First-principles data

CuPt-ordered InGaAs2 by HSEsol (remark: doubtful: the result may owe much to the strain of another method's geometry) => computed smallest direct gap 0.159 eV [experiment: Ga0.5In0.5As (alloy, F-43m): band gap 0.72 eV (polycrystal, 300 K, direct, n = 5e16 to 2.5e18 cm-3, photoconductivity)]
bcc Fe(111) surface, d_slab = 4.9 Å by CHGNet 0.3.0 (machine-learned potential) => surface energy 1.8 J m-2 [experiment: Fe (Im-3m): mean surface energy 2.1 J/m² (generally measured just below the melting point)]
CdZn5TeS2Se3 (space group Cm) by PBE => me* 0.12 mₑ
monoclinic In2Ga4P5As (space group Pm), neutral gallium antisite on the indium site (next to 2 As and 2 P), 24-atom host supercell, chemical potentials taken from the elemental phases by RPBE (remark: doubtful: it includes the strain energy of another functional's geometry) => energy of formation -0.8 eV
monoclinic Sn2Pb2P2BrCl (space group P2/m) by r2SCAN => enthalpy of formation -0.4 eV per atom
orthorhombic GeSiO4 (space group Cmmm) by RPBE (remark: doubtful: it includes the strain energy of another functional's geometry) => enthalpy of formation -1.9 eV per atom
1T-HfSe2, two-dimensional structure, 1 monolayer by optB88-vdW => cleaving energy 0.4 J m-2
tetragonal WGeSi (space group I4mm), substitutional antimony on the silicon site, site fraction 1/9 by PBE => ΔE_sub 2.1 eV